{"formula": "monoclinic Al1 B5 Ga1 In1 N8", "sg": "Pm, No. 6", "xc": "PBEsol", "shear modulus (Hill average) [GPa]": 113.0, "Young's modulus (Hill average) [GPa]": 292.1, "highest zone-centre vibration of the computed cell [cm⁻¹]": 1217, "Poisson's ratio (Hill average)": 0.293, "longitudinal speed of sound in a polycrystal [km/s]": 8.986, "transverse speed of sound in a polycrystal [km/s]": 4.865}
{"formula": "orthorhombic Mo1 S1 Se1", "sg": "Pnma, No. 62", "case": "2D sheet, 3-layer", "xc": "CHGNet 0.3.0+D3(BJ) (machine-learned potential)", "cleavage energy [J/m²]": 0.52}
{"formula": "tetragonal Al4 Au1 Cu1", "sg": "I422, No. 97", "case": "Cu_Al⁰ defect, 24-atom simulation cell, with respect to the elemental phases", "xc": "PBE", "remark": "doubtful: it includes the strain energy of another functional's geometry", "defect formation energy [eV]": 0.44}
{"formula": "Bi1 Sb1 Se1 Te2", "case": "Bi_Se⁰ defect in a sheet, supercell size: 20 atoms", "xc": "PBE", "height between the outermost atoms [Å]": 7.562, "mean outward shift of the defect site's first shell of neighbours [Å]": 0.081, "largest shift of a host atom [Å]": 0.194}
{"formula": "cubic Pb1 Ta3", "sg": "Pm-3n, No. 223", "xc": "WC", "remark": "doubtful: it includes the strain energy of another functional's geometry", "energy of formation [eV per atom]": 0.26}
{"formula": "2H-WSSe", "case": "2D sheet, 1 monolayer", "xc": "rev-vdW-DF2", "remark": "doubtful", "ionization potential [eV]": 5.17}
{"formula": "SnSiGe2", "sg": "R3m", "case": "(11-20) surface, 8.2 Å film, hydrogen-capped", "xc": "PBE+D3", "remark": "doubtful: it includes the strain energy of another functional's geometry", "surface energy relative to the bulk and H2 molecules [J/m²]": 0.325}
{"formula": "orthorhombic As1 Ga3 P2(010) surface", "sg": "Imm2, No. 44", "case": "17.5 Å thick", "xc": "PBE+SOC", "ionization potential [eV]": 5.09}